DFT results

Al2GaInN4 (Pm), under biaxial strain of -1% in the (001) plane; PBE; longest In bond length in the first coordination shell: 2.163 Å; ε_⊥ (normal to the (001) plane): 0.671 %
AgInCl4 (C2/m), +1.5% biaxial strain in the (100) plane; PBE+D3(BJ); longest In bond length in the first coordination shell: 2.615 Å; ε_⊥ (normal to the (100) plane): -1.165 %
In8SeS4Te3 (Cmm2); PBEsol; longest In bond length in the first coordination shell: 4.245 Å
In8Ag3Ni (C2), under uniaxial strain of -0.5% in the [001] direction; PBEsol; longest In bond length in the first coordination shell: 3.754 Å; ⟨ε_⊥⟩: 0.207 %
InYSi2O7 (C2), under uniaxial strain of -1% in the [001] direction; PBE; longest In bond length in the first coordination shell: 2.220 Å; ⟨ε_⊥⟩: 0.334 %
InAu3Sb (P2/m), under uniaxial strain of -3% in the [001] direction; PBEsol; longest In bond length in the first coordination shell: 3.479 Å; ⟨ε_⊥⟩: 1.244 %
Ag3CuIn8 (C222), -1.5% biaxial strain in the (001) plane; r2SCAN; longest In bond length in the first coordination shell: 3.806 Å; ε_⊥ (normal to the (001) plane): 0.883 %
AlGaIn4As6 (Cm), at 4 gigapascals; r2SCAN; longest In bond length in the first coordination shell: 2.587 Å; volume change: -5.452 %
In3Se2S (Cm), under biaxial strain of +1.5% in the (001) plane; PBE+D3(BJ); longest In bond length in the first coordination shell: 2.800 Å; ε_⊥ (normal to the (001) plane): -1.215 %
Pt10In2CS (Pmmm), at 6 GPa; PBE; longest In bond length in the first coordination shell: 2.933 Å; volume change: -2.867 %
In2ScN3 (Cmc21), under uniaxial strain of -0.5% in the [001] direction; r2SCAN; longest In bond length in the first coordination shell: 2.178 Å; ⟨ε_⊥⟩: 0.160 %
AlInO3 (Cc), under uniaxial strain of -1.5% in the [010] direction; PBE; longest In bond length in the first coordination shell: 2.174 Å; ⟨ε_⊥⟩: 0.490 %